DFT (r2SCAN) gives AuNaTe2 [C2/m, monoclinic] an E_f of -0.51 eV per atom. TM gives VPt2S2Se4 [P-3m1] (spins ferromagnetic) (remark: doubtful: it includes the strain energy of another functional's geometry) an E_f of -0.50 eV per atom. PBEsol+D3(BJ) predicts that CdBeGeO4 [I-4, tetragonal] (remark: doubtful: it includes the strain energy of another functional's geometry) has an E_f of -1.88 eV per atom. DFT (PBEsol) predicts that AgMnPO5 [P-1] has an E_f of -1.64 eV per atom.